monoclinic Sc4Al3N7 [Cm, monoclinic], V_N^0 defect (site 3 of 7), 42-atom supercell
functional: PBEsol
calculated largest gap near E_F: 0.527 eV
calculated energy gap between occupied and unoccupied states: 0.000 eV

tetragonal Ta4Ir4Al7Pb [I4/mmm, tetragonal], middle pair
functional: HSEsol
density of states within about 0.4 eV of the Fermi energy: 0.256 states/eV per atom

trigonal InAl2(11-20) surface [P-3m1, trigonal], 7.5 Å thin film
functional: LDA
specific surface energy: 0.62 J/m^2

triclinic Hf3Ge [P1, triclinic], Ge_i^0 defect, 32-atom supercell
functional: r2SCAN
density of states within about 0.4 eV of the Fermi energy: 0.628 states/eV per atom

Ag5Ga4 [I4/mmm], (110) surface, 14.0 Å film
functional: PBEsol
electron work function: 4.42 eV

wolframite-type ScNbO4 [P2/c], Zn substituting for Sc, 1 in 8
functional: SevenNet-l3i5 (machine-learned potential)
energy of substitution: 6.44 eV

RhSbO4 [P21/c], (010) surface, 6.9 Å film
functional: MS-PBEl
calculated minimum vertical band gap: 0.819 eV

orthorhombic Ca2MgS3(001) surface [Immm, orthorhombic], 11.6 Å thin film
functional: HSE06
electron affinity (EA): 1.53 eV

In2GaAlO6 [R-3]
functional: PBEsol
elastic stiffness constant C33: 211.2 GPa
elastic stiffness constant C44: 73.16 GPa
Poisson's ratio ν_H in the Hill approximation: 0.268
polycrystalline longitudinal sound velocity: 6.414 km/s
transverse elastic wave velocity in the polycrystal: 3.610 km/s
Debye temperature Θ_D from the average sound velocity: 545.5 K

Ga4Al4PAs7 [R3], In substituting for Al (site 2 of 2), 1 in 8
functional: r2SCAN-L
remark: doubtful: it includes the strain energy of another functional's geometry
energy of substitution: 0.51 eV

Mg2InN [R-3m], neutral Mg-on-In antisite, 28-atom cell
functional: PBEsol
density of states within about 0.4 eV of the Fermi energy: 0.253 states/eV per atom

orthorhombic WGe2 (tungsten digermanide) [Pnma, orthorhombic], (001) face, 12.8 Å thin film
functional: r2SCAN
avg. NN distance r_NN: 2.584 Å
height difference between the highest and lowest nuclei in the film: 11.15 Å
closest atom–atom distance: 2.524 Å

TiIr4Al5 [P4/mmm]
functional: r2SCAN
lattice parameter a: 2.950 Å
cell length c: 16.07 Å
mass per unit volume: 11.30 g cm⁻³
avg. NN distance r_NN: 2.606 Å
closest atom–atom distance: 2.576 Å

monoclinic TiNi3Si8 [C2/m, monoclinic], As_Si defect (site 2 of 4), 1 out of 24
functional: r2SCAN
energy of substitution: 0.89 eV

FeSb4 [C2], Co substituting for Fe, 1 in 6
functional: r2SCAN
energy of substitution: -0.37 eV

Hf7TiC8 [P4/mmm], B substituting for C (site 1 of 4), 1 in 16
functional: r2SCAN
energy of substitution: 1.44 eV

Ti4GaC2Se [P-6m2], Nb substituting for Ti (site 2 of 2), 1 in 16
functional: r2SCAN+SOC
density of states within about 0.4 eV of the Fermi energy: 0.321 states/eV per atom

monoclinic ordered SrCuInSe1.5S1.5 [Cm, monoclinic]
functional: PBEsol
volume: 21.6 A^3/atom

monoclinic ordered Si0.25Ge0.75C [Cm, monoclinic]
functional: r2SCAN
ΔE_f: 0.15 eV/atom

Au6Ag5Ge [Immm], (001) surface, 6.1 Å film
functional: r2SCAN
density of states within about 0.2 eV of the Fermi energy: 0.282 states/eV per atom

Fe11Ge5 [Pm-3m], neutral Ge vacancy (site 1 of 3), 32-atom cell, Ge-rich
functional: PBEsol
E_f: 1.09 eV

rhombohedral BeHgS2(11-20) surface [R3m, rhombohedral], 7.5 Å thin film
functional: PBEsol
ionization potential: 5.95 eV

Ba3Ag2Sn2, (001) surface slab, slab thickness of about 8 Å, surface indexed in the ordered cell
functional: HSEsol
electron work function: 2.71 eV

tetragonal Ba2Ag3GaAl4 [P-4m2, tetragonal]
functional: r2SCAN+D3(BJ)+SOC
density of states within about 0.4 eV of the Fermi energy: 0.531 states/eV per atom

hexagonal HfAuAl(11-20) surface [P-6m2, hexagonal], 4.4 Å thin film
functional: PET-OMat-S (machine-learned potential)
specific surface energy: 1.46 J/m^2

monoclinic SrMgPtGa2 [C2, monoclinic], Ba_Sr defect, 1 out of 5
functional: r2SCAN
lattice parameter a: 6.258 Å
unit cell dimension b: 11.04 Å
cell length c: 4.406 Å
⟨d⟩ from the doped site to its 16 NNs: 3.470 Å
ΔV_atom/V_atom: 1.270 %

tetragonal TaTi3Mo2Pt2 [I4mm, tetragonal]
functional: OFR2
remark: doubtful: it includes the strain energy of another functional's geometry
ΔE_f: -0.58 eV/atom

ThCr2Si2-type BaRu2As2(101) surface, 3.9 Å thin film
functional: PBEsol
ionization potential: 4.32 eV

Sc6Al2PO11 [P1], middle pair
functional: PBEsol
calculated largest gap near E_F: 1.725 eV
calculated energy gap between occupied and unoccupied states: 1.725 eV

monoclinic Ti4CO5(100) surface [C2/m, monoclinic], 18.3 Å thin film
functional: HISS
calculated band gap E_g: 0.00 eV

orthorhombic Ba2MgAsSb(100) surface [Cmc2_1, orthorhombic], 7.1 Å thin film
functional: r2SCAN
specific surface energy: 0.79 J/m^2

hexagonal Ni2InBi [P-6m2, hexagonal], Sn_Bi defect (site 1 of 2), 1 out of 9
functional: r2SCAN+SOC
density of states within about 0.4 eV of the Fermi energy: 0.603 states/eV per atom